Pt₃Ag₂Cu (P3̄m1)
functional: LDA
formation energy: -0.1 eV/atom

LiTaSe3 (R3c)
functional: LDA
remark: doubtful: it includes the strain energy of another functional's geometry
formation energy: -0.8 eV/atom

In₂Au₄SbBi (Fmmm)
functional: GGA-PBEsol
formation energy: -0.1 eV/atom

Pd₃Cu₂Ge (Cmmm)
functional: MACE-MPA-0 (machine-learned potential)
formation energy: -0.3 eV/atom

HfTiGeSi₃ (C2)
functional: PET-OMat-S (machine-learned potential)
formation energy: -0.5 eV/atom

Mg₂La₂Sb₂N (I4/mmm)
functional: PET-OMAD-S (machine-learned potential)
formation energy: -1.0 eV/atom

Zr3NbC2N2 (P-6m2)
functional: HSE
remark: doubtful: it includes the strain energy of another functional's geometry
formation energy: -1.3 eV/atom

FeNi₂Cu (P4/mmm)
functional: LDA
remark: doubtful: it includes the strain energy of another functional's geometry
formation energy: 0.0 eV/atom